First-principles data

| formula | system | theory | remark | result |
|---|---|---|---|---|
| bare TiN(100) | reaction Ru(EtCp)(NC4H4) → C11H12NRu* + H* (by C-H scission, with the H going to the surface's N; Ru(EtCp)(NC4H4) = (ethylcyclopentadienyl)(pyrrolyl)ruthenium), 1.16 nm² cell, gas at 10 Pa | transition-state theory on optB88-vdW//r2SCAN+rVV10 | r2SCAN+rVV10 missed its lab check on sticking probabilities; a lower, reacted state exists; crowded by its periodic images; the product can fall back, so it assumes a further step that takes 1 s; with estimated vibrations | log10 of the net rate per site in s⁻¹ at 150 °C, ignoring competing reactions -9.3; log10 of the net rate per site in s⁻¹ at 250 °C, ignoring competing reactions -7.6; log10 of the net rate per site in s⁻¹ at 350 °C, ignoring competing reactions -7.7; log10 of the net rate per site in s⁻¹ at 450 °C, ignoring competing reactions -8.6 |
| dimerized Si(100)-(2×1) slab bearing one OH per dimer along one side of the row and one H per dimer along the other | HfCl4 adsorbed on a full inhibitor layer of (dimethylamino)trimethylsilane (bound by SiMe3(NMe2) + H* → SiC3H9* + C2H7N; 3.4 per nm²), less one molecule per cell,, 1.18 nm² of surface per supercell | optB88-vdW//r2SCAN+rVV10 | not checked against measurements | adsorption energy for molecular (undissociated) adsorption, negative if favourable -1.08 eV |
| dehydrated amorphous SiO2 with 1.4 free OH groups per nm² and strained, exposed Si atoms | reaction Mo(PhEt)2 → Mo(PhEt)* + PhEt (with further changes of bonds; Mo(PhEt)2 = bis(ethylbenzene)molybdenum), in-plane cell area 1.45 nm², pressure of the gas 10 Pa | transition-state theory on r2SCAN+rVV10 | this method missed its lab check on sticking probabilities; a lower path may exist; a spin crossing wasn't calculated; one patch of a glass that a learned potential made; other bonds change too; the path was followed in a higher electronic state; the saddle may be that of another motion; the slab has a lower form | log10 of the net rate per site in s⁻¹ at 150 °C, ignoring competing reactions -3.9; log10 of the net rate per site in s⁻¹ at 250 °C, ignoring competing reactions -3.4; log10 of the net rate per site in s⁻¹ at 350 °C, ignoring competing reactions -3.1; log10 of the net rate per site in s⁻¹ at 450 °C, ignoring competing reactions -2.8 |
| clean (111) surface of copper | reaction RuO4 → RuO3* + O* at a full inhibitor layer of butyltrihydroxysilane (bound by Si(nBu)(OH)3 → SiC4H11O3* + ½ H2; 5.4 per nm²), less one molecule per cell,, 1.48 nm² of surface per supercell | optB88-vdW//r2SCAN+rVV10 | not checked against measurements; the inhibitors move aside, over an unknown barrier; the reference layer relaxed to a lower form; the top may be a constrained point on the way into the layer | ETS − E(separated reactants) -0.15 eV; change in transition-state energy on inhibition, inhibited minus uninhibited, most favourable site on each surface 1.74 eV |
| amorphous HfO2 with 6.7 OH per nm² | HfCl4 adsorbed on a full inhibitor layer of trichloro(propyl)silane (bound by Si(nPr)Cl3 + H* → SiC3H7Cl2* + HCl; 2.5 per nm²), less one molecule per cell,, 1.19 nm² cell | r2SCAN+rVV10 | not checked against measurements; one patch of a glass that a learned potential made | adsorption energy for molecular (undissociated) adsorption, negative if favourable -1.88 eV |
| OH-terminated amorphous Al2O3 (7.2 OH nm⁻²) | reaction O-H* + MoCl5 → O-MoCl4* + HCl at a full inhibitor layer of pinacolborane (bound by HBpin + H* → BC6H12O2* + H2; 2.7 per nm²), less one molecule per cell,, 1.11 nm² of surface per supercell | r2SCAN+rVV10 | one patch of a glass that a learned potential made; the slab has a lower form | reacting H-Cl distance at the transition state 1.61 Å; reacting Mo-O distance at the transition state 1.88 Å; reacting O-H distance at the transition state 1.12 Å; reacting Mo-Cl distance at the transition state 3.04 Å |
| bare W(110) | tris(methylcyclopentadienyl)yttrium adsorbed on a full inhibitor layer of (dimethylamino)trimethylsilane (bound by SiMe3(NMe2) → SiC5H14N* + ½ H2; 2.0 per nm²), less one molecule per cell,, 1.48 nm² cell | optB88-vdW//r2SCAN+rVV10 | not checked against measurements | adsorption energy for molecular (undissociated) adsorption, negative if favourable -2.29 eV |
| β-phase Si3N4 (0001) facet with areal densities [Cl] = 6.0 nm⁻² and [NH] = 6.0 nm⁻² | MoCl5 adsorbed, 1.50 nm² of surface per supercell | r2SCAN+rVV10 | not checked against measurements | adsorption energy for molecular (undissociated) adsorption, negative if favourable -0.38 eV |
| bare Ru(0001) | tricarbonyl(trimethylenemethane)ruthenium adsorbed on a full inhibitor layer of pinacolborane (bound by HBpin → BC6H12O2* + ½ H2; 2.5 per nm²), less one molecule per cell,, 1.57 nm² cell, gas at 10 Pa | transition-state theory on r2SCAN+rVV10 | not checked against measurements; with estimated vibrations | common logarithm of the fraction of sites occupied by the intact molecule at equilibrium at 250 °C, disregarding reactions 0.0 |
| O-Ru(cymene)(chd·H)*-decorated amorphous TiO2 (4.1 OH per nm²), made by O-H* + Ru(cymene)(chd) → O-Ru(cymene)(chd·H)* | reaction Ru(cymene)(chd·H)* + H2 → RuH(cymene)* + chd·H2, in-plane cell area 1.46 nm², pressure of the gas 10 Pa | transition-state theory on HSE06-D3(BJ)//r2SCAN+rVV10 | not checked against measurements; a lower path may exist; an approximate top, which may be no true saddle; one patch of a glass that a learned potential made | log10 of the net rate per site in s⁻¹ at 150 °C, ignoring competing reactions -8.5; log10 of the net rate per site in s⁻¹ at 250 °C, ignoring competing reactions -6.4; log10 of the net rate per site in s⁻¹ at 350 °C, ignoring competing reactions -5.0; log10 of the net rate per site in s⁻¹ at 450 °C, ignoring competing reactions -3.9 |
| bare Mo(110) | Mo(CO)6 adsorbed on a full inhibitor layer of N,N-dimethylaniline (bound by PhNMe2 → C8H10N* + ½ H2; 2.0 per nm²), 1.54 nm² cell | rev-vdW-DF2//r2SCAN+rVV10 | not checked against measurements | adsorption energy for molecular (undissociated) adsorption, negative if favourable -0.50 eV |